Computed values

Calculations on a neutral vacancy on the Sc sublattice (V_Sc) (site 2 of 2) in ordered ScIn0.5Ga0.5O3 (space group R3) (40-atom cell) with DFT-r2SCAN yield a computed widest gap near the Fermi level of 2.812 eV and a computed gap between filled and empty levels of 0.517 eV.

With DFT (LDA), we obtain for In6Ga4Al2As9N3 (space group P3m1) (remark: doubtful: it includes the strain energy of another functional's geometry) a formation energy of -0.13 eV per atom.

With DFT-PBE, we obtain for a 2D sheet of Pt2SSe4TeTi a formation energy of -0.55 eV per atom.

Calculations on the (100) face of ThOSe (thorium oxyselenide) (space group P4/nmm) (6.0 Å film) with DFT-r2SCAN yield an ionization energy of 4.92 eV.